DFT results

With HSEsol, we obtain for CsCd$_4$P$_3$ (space group P4/mmm) a mean atomic volume of 25 Å³/atom. With optB86b-vdW, we obtain for SrCaBr$_4$ (space group P2/c) a mean atomic volume of 34 Å³/atom.